LDA (VWN) gives intermetallic NiIn<sub>4</sub>Ag (P4/mmm, no. 123) (under biaxial strain of +1.5% in the (001) plane) a DOS within ~0.2 eV of E<sub>F</sub> of 0.420 states/eV per atom.
r2SCAN meta-GGA gives ordered Cu<sub>2</sub>Al<sub>0.5</sub>In<sub>0.5</sub>S<sub>3</sub> (Cm, no. 8) (-1% uniaxial strain parallel to [001]) a cell volume per atom of 18.9 Å3/atom.
rVV10 gives C<sub>6</sub>H<sub>8</sub>B<sub>2</sub>O<sub>4</sub> (P-1, no. 2) (under biaxial strain of -1.2% in the (010) plane) (remark: doubtful) a hole effective mass (harmonic mean over directions) of 1.645 m₀.
Stillinger-Weber (force field) predicts that ordered Cd<sub>0.75</sub>Hg<sub>0.25</sub>S (Amm2, no. 38) (under biaxial strain of -1.5% in the (010) plane) has a cell volume per atom of 26.7 Å3/atom.
SG4 predicts that Zr2Sn3S4Se6 (P3m1) (remark: doubtful: the gap is so narrow that the bands may be inverted) has a hole effective mass (harmonic mean over directions) of 0.257 m₀.
DSH gives C<sub>12</sub>H<sub>16</sub>CdN<sub>2</sub>S<sub>8</sub> (C2/m, no. 12) (+1.6% biaxial strain parallel to (010), zero out-of-plane strain) a calculated minimum direct band gap of 3.726 eV.
rev-vdW-DF2 predicts that Ag<sub>4</sub>TeF<sub>2</sub> (I4/mmm, no. 139) has a hole effective mass (harmonic mean over directions) of 0.908 m₀.
HSEsol predicts that Pb<sub>3</sub>SeTe<sub>2</sub> (I4/mmm, no. 139) has an onset energy of strong light absorption (abs. coeff. 10/μm) of 1.552 eV, a R at 589 nm of 60.18 %, a real part of the complex refractive index at 589 nm of 6.556, a k at 589 nm of 2.960, a real part of the complex refractive index at 193 nm of 1.254 and a k at 193 nm of 1.187.
PET-OMat-S (machine-learned potential) gives Pt2Co5Ni3 (P3m1) a Hill-averaged shear modulus G<sub>H</sub> of 89.58 GPa, an E<sub>VRH</sub> of 234.2 GPa, an elastic tensor component C<sub>11</sub> of 354.4 GPa, an elastic tensor component C<sub>12</sub> of 150.0 GPa, an elastic tensor component C<sub>13</sub> of 118.5 GPa and an elastic tensor component C<sub>33</sub> of 344.5 GPa.
r2SCAN meta-GGA predicts that ZrCr2AlC2 (P63/mmc) has a formation energy of -0.38 eV per atom.
DFT-LDA predicts that ordered Mg<sub>0.25</sub>Zn<sub>0.75</sub>Pt (I4/mmm, no. 139) (under biaxial strain of +2.4% in the (100) plane) has a DOS within ~0.2 eV of E<sub>F</sub> of 0.236 states/eV per atom.
HSE06+BSE gives SiCl<sub>4</sub> (C2/c, no. 15) a median optical excitation energy of 9.977 eV.
r2SCAN meta-GGA predicts that silver cobalt fluoride (AgCoF<sub>4</sub>) (Cmmm, no. 65) has a total magnetic moment per atom of 0.00 μB per atom.
SCAN+rVV10 predicts that Fe4CoSn2 (R-3m) (at 3 GPa) has a total magnetic moment per atom of 1.66 μB per atom.
AM05 gives PdSbSe (P2<sub>1</sub>3, no. 198) a calculated E<sub>g</sub> of 0.00 eV. Measurements on PdSbSe (phase not stated) find a band gap of 0 eV (a metal, no gap).
HLE16 predicts that Tl2CdZnF6 (Fm-3m) has an electron effective mass of 0.79 m₀.